Calculated properties

We ran HSE06 on Ar hopping between interstitial positions in wurtzite beryllium oxide [P6_3mc, #186] (path: the lowest for long-range travel, charge 0) (remark: a rival form or path lies close; not checked against measurements) and found that its lowest principal component of the activation elastic dipole tensor, transition state minus the orientation average of the ground state (positive if the crystal expands) is -23.1 eV, its intermediate principal value of the saddle-point elastic dipole tensor relative to the orientation-averaged ground state (positive = expansive) is 1.1 eV and its largest principal value of the saddle-point elastic dipole tensor relative to the orientationally averaged ground-state dipole tensor (positive for lattice expansion) is 18.8 eV.
We ran r2SCAN on Ca migration by the vacancy mechanism in BN [F-43m] (path: the lowest for long-range travel, on B's site, paired with a vacancy of B, charge -4) (remark: not checked against measurements) and found that its lowest principal component of the activation elastic dipole tensor, transition state minus the orientation average of the ground state (positive if the crystal expands) is -25.6 eV, its intermediate principal value of the saddle-point elastic dipole tensor relative to the orientation-averaged ground state (positive = expansive) is 1.5 eV and its largest principal value of the saddle-point elastic dipole tensor relative to the orientationally averaged ground-state dipole tensor (positive for lattice expansion) is 25.9 eV.
When V_O-mediated F_O diffusion in rhombohedral lanthanum aluminate (path: the lowest for long-range travel, charge +3) is calculated with PBEsol (remark: rough, as the host's stress is far from linear; the pair may not be bound; a rival form or path lies close; an unconfirmed saddle; not checked against measurements), the lowest principal component of the activation elastic dipole tensor, transition state minus the orientation average of the ground state (positive if the crystal expands) is 3.1 eV, the intermediate principal value of the saddle-point elastic dipole tensor relative to the orientation-averaged ground state (positive = expansive) is 6.2 eV and the largest principal value of the saddle-point elastic dipole tensor relative to the orientationally averaged ground-state dipole tensor (positive for lattice expansion) is 7.5 eV.
When He hopping between interstitial positions in B3 aluminum arsenide (path: the lowest for long-range travel, charge 0) is calculated with HSE06 (remark: not checked against measurements), the lowest principal component of the activation elastic dipole tensor, transition state minus the orientation average of the ground state (positive if the crystal expands) is -2.1 eV, the intermediate principal value of the saddle-point elastic dipole tensor relative to the orientation-averaged ground state (positive = expansive) is 3.0 eV and the largest principal value of the saddle-point elastic dipole tensor relative to the orientationally averaged ground-state dipole tensor (positive for lattice expansion) is 3.0 eV.